When Ge randomly substituted for Al in cubic NiAl [Pm-3m] (concentration 50% on the aluminum sublattice, 25.0 per 100 sites overall) is calculated with GGA-PBEsol, the density of states at the Fermi level is 0.33 states/(eV atom).